DFT results

[RPBE on rescaled rev-vdW-DF2 geometries] substitutional O at the Ti site 2.8 Å below the Si/Ti-terminated C54-TiSi₂(131) surface, indexed with a < b < c, O off-site after relaxation (remark: the same calculation in rev-vdW-DF2 missed its lab check on pure metals): energy to replace one titanium atom with oxygen, using gaseous H₂O minus H₂ as the source and solid titanium as the sink = 3.61 eV, energy of segregation from the corresponding site 4.6 Å deep to this site (negative if favorable) = -0.10 eV
[rev-vdW-DF2] single Si_Ir defect on a site 0.7 Å under the stepped (211) surface of Ir (remark: this method missed its lab check on pure metals): Si_Ir defect formation energy with chemical potentials from solid Si and solid Ir = -1.41 eV, energy of segregation from the corresponding site 4.6 Å deep to this site (negative if favorable) = -1.23 eV
[r2SCAN+rVV10 on rescaled rev-vdW-DF2 geometries] Nb_Si defect 0.6 Å beneath the Co/Si-terminated (100) surface of CoSi (remark: the same calculation in rev-vdW-DF2 missed its lab check on pure metals; the slab may have a lower magnetic state; the clean slab may be magnetic): Nb_Si defect formation energy with chemical potentials from solid Nb and solid Si = 0.93 eV
[BEEF-vdW on rescaled rev-vdW-DF2 geometries] (112) slab of tetragonal WSi₂ with one Al atom substituted at the W site 3.1 Å below its Si-terminated surface (remark: the same calculation in rev-vdW-DF2 missed its lab check on pure metals): Al_W defect formation energy with chemical potentials from solid Al and solid W = 2.03 eV, energy of segregation from the corresponding site 5.1 Å deep to this site (negative if favorable) = -0.21 eV
[rev-vdW-DF2] Cl in place of one Si atom 5.6 Å below the Si-terminated ZrSi2(021) surface, axes c < a < b (remark: this method missed its lab check on pure metals): energy to replace one silicon atom with chlorine, referred to gaseous HCl less half a molecule of H₂ and to solid silicon = 1.91 eV
[RPBE on rescaled rev-vdW-DF2 geometries] W substituting for one Si atom in the top layer of the Co/Si-terminated CoSi₂(110) surface, W does not stay on-site when relaxed (remark: the same calculation in rev-vdW-DF2 missed its lab check on pure metals): W_Si defect formation energy with chemical potentials from solid W and solid Si = 1.68 eV, energy of segregation from the corresponding site 3.8 Å deep to this site (negative if favorable) = 0.70 eV
[RPBE on rescaled rev-vdW-DF2 geometries] one substitutional nitrogen atom on the molybdenum sublattice 2.4 Å below the hexagonal MoSi₂(10-11) surface terminated by silicon, N does not stay on-site when relaxed (remark: the same calculation in rev-vdW-DF2 missed its lab check on pure metals; metastable, as the impurity lies lower away from the site): substitutional impurity formation energy (μ_N set by gaseous NH₃ minus 3/2 H₂, μ_Mo by bulk solid Mo) = 3.53 eV, energy of segregation from the corresponding site 4.6 Å deep to this site (negative if favorable) = -1.27 eV
[RPBE on rescaled rev-vdW-DF2 geometries] substitutional Mg at the Al site 2.1 Å below the Al/Co-terminated CoAl(110) surface (remark: the same calculation in rev-vdW-DF2 missed its lab check on pure metals): Mg_Al defect formation energy with chemical potentials from solid Mg and solid Al = 1.61 eV, energy of segregation from the corresponding site 4.1 Å deep to this site (negative if favorable) = 0.13 eV
[r2SCAN+rVV10 on rescaled rev-vdW-DF2 geometries] substitutional Hf at a site 2.1 Å below the Ru(0001) surface (remark: the same calculation in rev-vdW-DF2 missed its lab check on pure metals): Hf_Ru defect formation energy with chemical potentials from solid Hf and solid Ru = -1.15 eV, energy of segregation from the corresponding site 4.2 Å deep to this site (negative if favorable) = -0.53 eV
[BEEF-vdW on rescaled rev-vdW-DF2 geometries] Cl in place of one Si atom in the top plane of the Si-terminated MnP-type RhSi(011) surface, lattice constants ordered b < a < c, chlorine displaced from the site upon relaxation (remark: the same calculation in rev-vdW-DF2 missed its lab check on pure metals; metastable, as the impurity lies lower away from the site): energy to replace one silicon atom with chlorine, referred to gaseous HCl less half a molecule of H₂ and to solid silicon = 0.90 eV, energy of segregation from the corresponding site 4.2 Å deep to this site (negative if favorable) = -2.67 eV
[rev-vdW-DF2] substitutional Ag at a site 1.5 Å below the W(100) surface (remark: this method missed its lab check on pure metals): Ag_W defect formation energy with chemical potentials from solid Ag and solid W = 1.85 eV, energy of segregation from the corresponding site 4.6 Å deep to this site (negative if favorable) = -0.69 eV
[BEEF-vdW on rescaled rev-vdW-DF2 geometries] Al in place of one Ni atom 1.7 Å below the Ni/Si-terminated NiSi(111) surface, axes b < a < c (remark: the same calculation in rev-vdW-DF2 missed its lab check on pure metals; metastable, as a structure with a displaced host atom lies lower): substitution energy of Al for Ni relative to solid Al and ferromagnetic bulk Ni = 1.43 eV, energy of segregation from the corresponding site 4.0 Å deep to this site (negative if favorable) = -0.35 eV
[BEEF-vdW on rescaled rev-vdW-DF2 geometries] Ta in place of one Ir atom 0.6 Å below the Si-terminated IrSi(011) surface, axes b < a < c (remark: the same calculation in rev-vdW-DF2 missed its lab check on pure metals): Ta_Ir defect formation energy with chemical potentials from solid Ta and solid Ir = 1.44 eV, energy of segregation from the corresponding site 3.5 Å deep to this site (negative if favorable) = 0.61 eV
[RPBE on rescaled rev-vdW-DF2 geometries] substitutional Si at a site 2.2 Å below the Rh(111) surface (remark: the same calculation in rev-vdW-DF2 missed its lab check on pure metals): Si_Rh defect formation energy with chemical potentials from solid Si and solid Rh = -1.53 eV, energy of segregation from the corresponding site 4.3 Å deep to this site (negative if favorable) = -0.38 eV
[r2SCAN+rVV10 on rescaled rev-vdW-DF2 geometries] Ni-substituted Pd(111) (one host atom replaced in the top layer) (remark: the same calculation in rev-vdW-DF2 missed its lab check on pure metals; magnetic, but relaxed without spin): Ni-for-Pd replacement energy (reference states: ferromagnetic solid for Ni, elemental solid for Pd) = 0.49 eV
[rev-vdW-DF2] As in place of one Mo atom 5.2 Å below the Mo(111) surface (remark: this method missed its lab check on pure metals): substitutional impurity formation energy (μ_As set by gaseous AsH₃ minus 3/2 H₂, μ_Mo by bulk solid Mo) = -0.16 eV
[r2SCAN+rVV10 on rescaled rev-vdW-DF2 geometries] substitutional Sn at the Pt site 4.0 Å below the Si-terminated PtSi(011) surface, axes chosen so that b < a < c (remark: the same calculation in rev-vdW-DF2 missed its lab check on pure metals; metastable, as a structure with a displaced host atom lies lower): substitution energy referenced to solid α-Sn and solid Pt = 4.14 eV
[RPBE on rescaled rev-vdW-DF2 geometries] Ti in place of one Nb atom 3.3 Å below the Si-terminated NbSi2(10-12) surface (remark: the same calculation in rev-vdW-DF2 missed its lab check on pure metals): Ti_Nb defect formation energy with chemical potentials from solid Ti and solid Nb = 0.01 eV, energy of segregation from the corresponding site 4.1 Å deep to this site (negative if favorable) = -0.11 eV
[BEEF-vdW on rescaled rev-vdW-DF2 geometries] Al-terminated Al₃Ti(110) slab with Ru substituted at one Al site 1.1 Å below the surface (remark: the same calculation in rev-vdW-DF2 missed its lab check on pure metals): Ru_Al defect formation energy with chemical potentials from solid Ru and solid Al = -0.04 eV, energy of segregation from the corresponding site 4.0 Å deep to this site (negative if favorable) = -0.78 eV
[PBEsol on r2SCAN geometries] Al at an Ru site in a-Ru₇₀Ta₃₀, mean value over the sites sampled (remark: not checked against measurements; a learned potential made the glass): E_sub (vs. bulk Al and bulk Ru) = -0.77 eV
[r²SCAN] Pt at an Ti site in a-TiN, mean value over the sites sampled (remark: not checked against measurements; a learned potential made the glass): E_sub (vs. bulk Pt and bulk Ti) = 3.23 eV
[rev-vdW-DF2] I in place of one Al atom 2.2 Å below the Al/Ir-terminated IrAl(110) surface (remark: this method missed its lab check on pure metals; metastable, as the impurity lies over 1 eV lower away from the site): energy to replace one aluminum atom with iodine, referred to gaseous HI less half a molecule of H₂ and to solid aluminum = 6.01 eV, energy of segregation from the corresponding site 4.4 Å deep to this site (negative if favorable) = -1.10 eV
[rev-vdW-DF2] substitutional F at the Ta site 1.2 Å below the Si-terminated TaSi₂(10-12) surface, F does not stay on-site when relaxed (remark: this method missed its lab check on pure metals; metastable, as the impurity lies over 1 eV lower away from the site): energy to replace one tantalum atom with fluorine, referred to gaseous HF less half a molecule of H₂ and to solid tantalum = 1.97 eV, energy of segregation from the corresponding site 4.2 Å deep to this site (negative if favorable) = -2.23 eV
[RPBE on rescaled rev-vdW-DF2 geometries] Mo_Ni defect 4.2 Å beneath the Al/Ni-terminated (110) surface of NiAl (remark: the same calculation in rev-vdW-DF2 missed its lab check on pure metals): substitution energy of Mo for Ni relative to solid Mo and ferromagnetic bulk Ni = 1.63 eV
[r²SCAN] Mo at an Ru site in a-Ru₅₀Zr₅₀, mean value over the sites sampled (remark: not checked against measurements; a learned potential made the glass): E_sub (vs. bulk Mo and bulk Ru) = 1.33 eV
[rev-vdW-DF2] substitutional Hf at the Ru site 4.3 Å below the Al-terminated RuAl(100) surface (remark: this method missed its lab check on pure metals): Hf_Ru defect formation energy with chemical potentials from solid Hf and solid Ru = 0.10 eV
[PBEsol on r2SCAN geometries] Cu at an W site in a-Ru₄₆W₂₈N₂₆, mean value over the sites sampled (remark: not checked against measurements; a learned potential made the glass; only 2 sites gave a value): E_sub (vs. bulk Cu and bulk W) = 1.52 eV
[rev-vdW-DF2] Pd in place of one Al atom 2.5 Å below the Al/Sc-terminated Al3Sc(111) surface (remark: this method missed its lab check on pure metals): Pd_Al defect formation energy with chemical potentials from solid Pd and solid Al = -0.70 eV, energy of segregation from the corresponding site 4.9 Å deep to this site (negative if favorable) = 0.19 eV
[BEEF-vdW on rescaled rev-vdW-DF2 geometries] Ti in place of one Al atom 5.5 Å below the Al-terminated γ-TiAl(110) surface, indices of the four-atom cell (remark: the same calculation in rev-vdW-DF2 missed its lab check on pure metals): Ti_Al defect formation energy with chemical potentials from solid Ti and solid Al = 0.94 eV
[BEEF-vdW on rescaled rev-vdW-DF2 geometries] indium incorporated substitutionally at one lattice site 4.0 Å into ferromagnetic cobalt from its (0001) surface (remark: the same calculation in rev-vdW-DF2 missed its lab check on pure metals): E_f(In_Co) vs. InH₃(g) − 3/2 H₂(g) and FM solid Co = -0.79 eV
[r2SCAN+rVV10 on rescaled rev-vdW-DF2 geometries] substitutional As at a site 4.6 Å below the Nb(110) surface (remark: the same calculation in rev-vdW-DF2 missed its lab check on pure metals): substitutional impurity formation energy (μ_As set by gaseous AsH₃ minus 3/2 H₂, μ_Nb by bulk solid Nb) = -1.97 eV
[BEEF-vdW on rescaled rev-vdW-DF2 geometries] substitutional Cl at the Si site 0.4 Å below the Sc-terminated ScSi(010) surface, axes c < a < b, Cl relaxes off the site (remark: the same calculation in rev-vdW-DF2 missed its lab check on pure metals): energy to replace one silicon atom with chlorine, referred to gaseous HCl less half a molecule of H₂ and to solid silicon = -1.10 eV